DFT results

1. α-cristobalite SiO₂(101) with 2.4 -OSi(CH3)3 nm⁻² and 2.4 OH nm⁻², etch step (*O)Si(CH3)3 + HF(g) + MeOH(g) → (*O)SiF(CH3)2 + CH3OH(g) + CH4(g) (HF replacing CH3, with MeOH as the proton's relay), 1.63 nm² cell: ωB97M-V//r2SCAN+rVV10 (remark: not checked against measurements; a better way to the gas may need less) total desorption energy of both gaseous products 0.94 eV